Simulation summary

tetragonal P42/nmc HfO2 with Sc and Mo substituting 6.25% and 3.12% of the cations, respectively, σ = 0, single SQS configuration, Hf29Sc2MoO64 by DFT-PBEsol (remark: the same calculation in r2SCAN+rVV10 missed its lab check) -> E − E_Pca2_1 56.4 meV per formula unit
elementary step SiH2Cl2* → SiHCl2* + H* on NbSi2(10-12) (Si termination) with CH3O pre-adsorbed at 7.8 per nm², surface cell area 1.53 nm² by r2SCAN+rVV10//rev-vdW-DF2 (remark: the same calculation in rev-vdW-DF2 missed its lab check on clean surfaces' barriers; the saddle has no imaginary mode on a rigid slab; the surface itself rearranges; the layer rearranges into a higher form than its reference, and a lower one may exist) -> apparent activation barrier, referenced to the gas-phase reactant 1.21 eV
fourth intermediate in the aqueous cleavage of the Si-C bond of SiF3-CH2SiH3 (a cluster model of SiC or SiCO) by NH2O⁻, 3 further explicit waters, etchant at 1 mol/L, associative path; at this point: adduct by B3LYP-D4/C-PCM -> length of the Si–C bond to the leaving group 1.930 Å
amorphous InGaO_x (In/Ga = 1/2), Ga atom (bonded to 4 O; 3.23 Å from the defect) at interstitial H (charge -1; as a hydroxyl; nearest metals Ga at 2.4 Å, Ga at 2.5 Å, Ga at 2.5 Å, In at 2.9 Å and Ga at 3.2 Å) by HSE06 on r2SCAN geometries (remark: such values missed their lab check; a learned potential made the glass; metals trap two of the electrons, and in HSE06 such forms are almost never as stable as charge +1) -> nuclear quadrupole coupling constant C_Q of ⁷¹Ga -15.1 MHz
α-aluminum oxide, nearest-neighbor C_O–Hf_Al pair, charge 0, C1 symmetry, local vibrational mode: the only one by RPBE at r2SCAN's lattice (remark: its lab check passed, but had no case like this) -> ω_harm 948 1/cm
reaction Ir(C2H4)2(acac)* → Ir(C2H4)2* + acac* on Ir(211) precovered with 7.7 CO per nm², 1.82 nm² cell, acac: acetylacetonate by optB88-vdW//rev-vdW-DF2 (remark: the same calculation in rev-vdW-DF2 missed its lab check on clean surfaces' barriers; the barrier may be too high, as the path starts above the reactants' lowest state; DFT didn't follow the whole path; it binds differently on the clean surface) -> coverage-induced shift of the transition-state energy from its clean-surface value, both relative to the gas phase 2.55 eV
zincblende Si0.5Ge0.5, Y_Si, an ordered alloy, charge 0, spin 1/2, about Cs symmetry, nucleus: Si with 4 Ge at 2.38 to 2.41 Å, 5.28 Å from the atom with the most spin, mean of 2 alike by r2SCAN on HSE06 geometries (remark: sensitive to the k-mesh) -> atomic spin population (Voronoi partitioning) 0.006 electrons
amorphous InZnO_x (In/Zn = 1/5), 12 non-hydroxyl O atoms (those within 4 Å of the defect) at interstitial H (charge +1; as a hydroxyl; nearest metals Zn at 2.3 Å, Zn at 2.4 Å, Zn at 2.5 Å, Zn at 2.6 Å and Zn at 3.1 Å) by DFT-r2SCAN (remark: not checked against measurements; a learned potential made the glass; without the cell's charged background, about 0.2 eV higher per unit of positive charge) -> average initial-state O 1s BE shift vs. the same atoms in the defect-free cell 0.08 eV